{"formula": "a-SiO2 with an OH site density of 4.1 sites/nm²", "case": "isopropoxodimethylaluminium adsorbed on a full inhibitor layer of acetic acid (bound by AcOH + OH* → C2H3O2* + H2O; 3.4 per nm²), 1.45 nm² cell", "xc": "r2SCAN+rVV10", "remark": "not checked against measurements; one patch of a glass that a learned potential made; the slab has a lower form", "molecular adsorption energy (negative if bound) [eV]": -1.46}